Task: estimate the HSE06 result for CsLa₂CuSe₃S (#63).
Answer: calculated lowest direct bandgap 1.86 eV and calculated band-gap energy (incl. SOC) 1.86 eV

Task: estimate the HSE06 result for AsTeSe₂ (#1).
Answer: calculated lowest direct bandgap 1.66 eV, calculated band-gap energy (incl. SOC) 1.36 eV and calculated direct band gap with SOC 1.62 eV

Q: What does r2SCAN give for Na3Bi2SbS6 (C2/m)?
A: The calculated lowest direct bandgap is 1.67 eV and the calculated band-gap energy (incl. SOC) is 0.94 eV.

Q: What does HSE06 give for KNaMoS4 (P21/m)?
A: The calculated lowest direct bandgap is 2.12 eV and the calculated band-gap energy (incl. SOC) is 2.08 eV.

Q: What does HSE06 give for Y₂ScN₃ (#164)?
A: The calculated lowest direct bandgap is 1.65 eV and the calculated band-gap energy (incl. SOC) is 0.98 eV.

Q: What does HSE06 give for InGa₂I₃ (#139)?
A: The calculated lowest direct bandgap is 1.43 eV, the calculated band-gap energy (incl. SOC) is 1.39 eV and the calculated direct band gap with SOC is 1.39 eV.

Task: estimate the HSE06 result for K₂PbS₂ (#14).
Answer: calculated lowest direct bandgap 2.04 eV, calculated band-gap energy (incl. SOC) 1.90 eV and calculated direct band gap with SOC 1.90 eV

Q: What does HSE06 give for Na₄PbGe₂Se₆ (#5)?
A: The calculated lowest direct bandgap is 2.20 eV, the calculated band-gap energy (incl. SOC) is 2.05 eV and the calculated direct band gap with SOC is 2.08 eV.

Task: estimate the HSE06 result for Na₄BaO₃ (#9).
Answer: calculated lowest direct bandgap 3.03 eV and calculated band-gap energy (incl. SOC) 2.99 eV

Q: What does HSE06 give for itsiite (Ba₂CaSi₄B₂O₁₄)?
A: The calculated lowest direct bandgap is 6.72 eV and the calculated band-gap energy (incl. SOC) is 6.68 eV.

Q: What does HSE06 give for Al₂TiI₄Br₄ (#12)?
A: The calculated lowest direct bandgap is 2.99 eV and the calculated band-gap energy (incl. SOC) is 2.93 eV.

Task: estimate the HSE06 result for NaAm(CO₃)₂ (#26).
Answer: calculated lowest direct bandgap 3.39 eV

Task: estimate the HSE06 result for RuTeSe (P213).
Answer: calculated lowest direct bandgap 1.36 eV, calculated band-gap energy (incl. SOC) 1.12 eV and calculated direct band gap with SOC 1.31 eV

Task: estimate the HSE06 result for Tl2TcBr5Cl (I4mm).
Answer: calculated lowest direct bandgap 2.45 eV

Q: What does r2SCAN give for ReP₂O₇ (#2)?
A: The calculated lowest direct bandgap is 2.09 eV and the calculated band-gap energy (incl. SOC) is 1.81 eV.

Task: estimate the HSE06 result for Sr7Ru4O19 (C2/m).
Answer: calculated lowest direct bandgap 0.51 eV

Task: estimate the HSE06 result for KAg₂PSeS₃ (#8).
Answer: calculated lowest direct bandgap 2.54 eV and calculated band-gap energy (incl. SOC) 2.01 eV

Task: estimate the HSE06 result for Bi₂ZnFeO₆ (#99).
Answer: calculated lowest direct bandgap 0.18 eV

Q: What does HSE06 give for K2NiNp3O12 (C2/m)?
A: The calculated lowest direct bandgap is 2.82 eV.

Task: estimate the HSE06 result for K2MoBr4F2 (Fmmm).
Answer: calculated lowest direct bandgap 1.89 eV

Q: What does HSE06 give for CsNiScBr6 (P312)?
A: The calculated lowest direct bandgap is 4.01 eV.

Task: estimate the HSE06 result for monoclinic InVO4 (C2/m).
Answer: calculated lowest direct bandgap 4.66 eV and calculated band-gap energy (incl. SOC) 4.53 eV

Task: estimate the HSE06 result for TlUSbO6 (Imma).
Answer: calculated lowest direct bandgap 3.41 eV, calculated band-gap energy (incl. SOC) 3.22 eV and calculated direct band gap with SOC 3.22 eV

Task: estimate the HSE06 result for PbCdZnO4 (Imma).
Answer: calculated lowest direct bandgap 1.21 eV, calculated band-gap energy (incl. SOC) 1.22 eV and calculated direct band gap with SOC 1.22 eV